{"formula": "Co8 Cr1 Mn7 S16", "sg": "P2", "xc": "r²SCAN", "formation energy [eV per atom]": -0.77}
{"formula": "Cd7 Mg13 Se35 Si1 Zn14", "sg": "P1", "xc": "HSEsol", "formation energy [eV per atom]": -0.98}
{"formula": "H1 Nb18 Sb11 Te31", "sg": "Cm", "case": "spin-paired calculation", "xc": "r2SCAN+rVV10", "density [g/cm³]": 8.02, "cohesive energy [eV/atom]": 4.28}
{"formula": "Cd1 I2 Se3", "sg": "P-1", "xc": "HSE06", "theoretical least direct gap [eV]": 2.23}
{"formula": "rock-salt TiN", "sg": "Fm-3m", "xc": "r2SCAN+rVV10", "density [g/cm³]": 5.45, "cohesive energy [eV/atom]": 6.88, "states at Fermi level [per eV per atom]": 0.402, "lab value": "density 5.4 g/cm³ (cubic, 293 K), cohesive energy 6.62 eV per atom (NaCl type)"}
{"formula": "Hf2 Os10 Sc5 Ta3", "sg": "Immm", "case": "(152) face", "xc": "r²SCAN", "work function [eV]": 4.45}
{"formula": "S4 Tl1 Zr2", "sg": "P21/m", "case": "compare: mixture", "xc": "LDA", "volume in LDA [Å³ per atom]": 23.76, "formation energy in LDA [eV per atom]": -1.424}
{"formula": "Cu7 K2 S6 Zn1", "sg": "Cmm2", "xc": "r²SCAN", "shear modulus [GPa]": 19, "Young's modulus [GPa]": 51}
{"formula": "Er4Mg3Si2", "sg": "P2/m", "xc": "r²SCAN", "bulk modulus [GPa]": 55}
{"formula": "Al4 Ni3 Ru3 Te2", "sg": "P-4m2", "case": "(001) face", "xc": "r²SCAN", "adsorption energy of H by r2SCAN [eV]": -0.05}
{"formula": "Ge1 Si1 Zr1", "sg": "Fdd2", "case": "(110) face", "xc": "r²SCAN", "work function [eV]": 4.01}
{"formula": "H1 La8 Pt8", "sg": "Cmm2", "case": "spin-paired calculation", "xc": "r²SCAN", "volume [Å³ per atom]": 23.9}